Simulation summary

amorphous WO3 with 4.1 OH per nm² (a model of tungsten's native oxide), reaction O-H* + Hf(MeCp)2Me2 → O-Hf(MeCp)2Me* + CH4 (Hf(MeCp)2Me2 = dimethylbis(methylcyclopentadienyl)hafnium), 1.46 nm² cell / r2SCAN+rVV10 (remark: not checked against measurements; one patch of a glass that a learned potential made) / ΔE, separated reactants → adsorbed products: -2.94 eV / reaction energy from the separated reactants to the separated products: -2.75 eV / reaction energy for desorption of the gaseous product: 0.19 eV